Computed values

wurtzite cadmium(II) oxide | r²SCAN | volumetric mass density: 6.56 g cm⁻³ | energy of cohesion: 3.13 eV/atom [measured: CdO (Fm-3m): cohesive energy = 148 kcal/mol, or 3.21 eV per atom (six-coordinate structure); CdO (cubic, Fm-3m): density = 8150 kg/m³, or 8.15 g/cm³ (298 K)]
Sr3NiZn2Sb4 in No. 166 | r²SCAN | volumetric mass density: 5.66 g cm⁻³ | energy relative to competing phases: 274 meV per atom | energy of cohesion: 2.87 eV/atom | density of states at the Fermi level: 0.44 per eV per atom
CaSeO4 (calcium selenate) in No. 60 | r²SCAN | volumetric mass density: 4.05 g cm⁻³ | energy relative to competing phases: 189 meV per atom | energy of cohesion: 4.29 eV/atom [measured: CaSeO4 (tetragonal, I41/a): density = 3.93 g/cm³]
VRh2Be in No. 225 | GGA-PBEsol | volumetric mass density: 9.15 g cm⁻³ | energy relative to competing phases: 78 meV per atom | density of states at the Fermi level: 1.06 per eV per atom